Calculated properties

| formula | symmetry | case | method | remark | calculated band gap Eg [eV] |
|---|---|---|---|---|---|
| PbSnO2 | P4/nmm, tetragonal | isolated sheet, 1 layer | LDA | - | 2.48 |
| VMnCr4O8 | F-43m, cubic | - | PBEsol | not the ground state | 0.00 |